| Formula | Symmetry | Functional | Heat of formation [eV/atom] |
|---|---|---|---|
| Pd₂Mo | Cmcm | SevenNet-l3i5 (machine-learned potential) | -0.2 |
| Ba₂CsO₆At | R3̄ | BEEF-vdW | -1.7 |
| BiVBaO₆ | P312 | MS1 | -2.0 |
| PbSn₂Si | I4̄2d | r²SCAN | 0.2 |